1. LaRh3Si2 (Imma): DFT (r2SCAN) mass density 8.49 g/cc, energy above the lowest-energy combination of other phases -56 meV/atom, atomisation energy per atom 6.04 eV per atom, DOS at E_F 0.16 per eV per atom
2. Ca2PbSiN4 (I-42m, No. 121), (001) surface: DFT (r2SCAN) surface formation energy 0.8 J/m2